Formula	Symmetry	Functional	Result
La2Ir4Sb3As	No. 115	r2SCAN	mean Bader basin volume (La) 21.5 Å³; mean Bader basin volume (Ir) 22.8 Å³; mean Bader basin volume (Sb) 19.8 Å³; mean Bader basin volume (As) 17.4 Å³
Ca4Rh	No. 64	r2SCAN+rVV10	mean Bader basin volume (Ca) 27.9 Å³; mean Bader basin volume (Rh) 64.0 Å³
Han purple (BaCuSi2O6)	No. 142	r2SCAN+U	mean Bader basin volume (Ba) 24.9 Å³; mean Bader basin volume (Cu) 12.1 Å³; mean Bader basin volume (Si) 2.8 Å³; mean Bader basin volume (O) 16.1 Å³
Re3Te4Cl	No. 2	r2SCAN+rVV10	mean Bader basin volume (Re) 15.6 Å³; mean Bader basin volume (Te) 32.0 Å³; mean Bader basin volume (Cl) 28.3 Å³